DFT results

SCAN predicts that MnPSe₃ [#5] (remark: doubtful: it includes the strain energy of another functional's geometry) has a formation energy per atom of -0.27 eV per atom. PET-OMAD-S (machine-learned potential) predicts that In₂GaAs₃ [#119] (-3% equibiaxial strain in (001)) has a mean atomic volume of 25.6 Å^3/atom. PBE+D3(BJ) gives Sr₂OSe [#166] a harmonic mean of the directional hole effective masses of 0.511 m0. When WSe2 (P63/mmc) is measured, the band gap is 1.2 eV (layer-type). B3PW91 predicts that 2H-WSe₂ [#194] has a calculated energy band gap of 1.78 eV. PBE predicts that Cd₂HgZn₃S₆ [#156] has a m_e* of 0.11 m0. MACE-MPA-0+D3(BJ) (machine-learned potential) gives Ga₂AlP₃ [#156] (-1.2% equibiaxial strain in (0001)) a strain-induced change in total energy of 3.356 meV atom⁻¹ and an average in-plane normal stress (+ tensile, − compressive) of -2.238 GPa. r2SCAN gives In₃Cu₅O₄ [#8] (at 2.5 GPa) (remark: doubtful) an electronic density of states near the Fermi level (within about 0.4 eV) of 0.175 states/eV per atom. PBE+D3 predicts that SnCuO₂ [#129] has a mean atomic volume of 15.0 Å^3/atom. PBEsol predicts that Sr₂HfZrO₆ [#123] has a mean atomic volume of 14.0 Å^3/atom. PBE gives Ni₄SiGe₃ [#6] (under uniaxial strain of -1% in the [010] direction) an electronic density of states near the Fermi level (within about 0.2 eV) of 0.333 states/eV per atom and a σ (uniaxial, tension positive) of -0.677 GPa. PBEsol predicts that La2RuInO6 [I4/m] has a formation energy per atom of -2.32 eV per atom. r2SCAN predicts that PtSTe [#156] (at 1.5 GPa) has an electronic density of states near the Fermi level (within about 0.2 eV) of 0.227 states/eV per atom and a mean Fermi speed of 4.732 10⁵ m/s.